{"compound": "m-ZrO₂", "system": "chlorine–strontium complex (Cl_O–Sr_Zr), O site (3 × Zr, 2.05–2.16 Å), q = -1", "method": "r²SCAN", "remark": "such values missed their lab check, which had only other elements", "initial-state Zr 3d core-level binding energy shift relative to the pristine crystal for an atom 2.8 Å from the defect center [eV]": -0.18, "initial-state Zr 3d core-level binding energy shift relative to the pristine crystal for an atom 2.9 Å from the defect center [eV]": -0.07, "initial-state Zr 3d core-level binding energy shift relative to the pristine crystal for an atom 4.1 Å from the defect center [eV]": -0.38, "initial-state Zr 3d core-level binding energy shift relative to the pristine crystal for an atom 4.2 Å from the defect center [eV]": -0.10}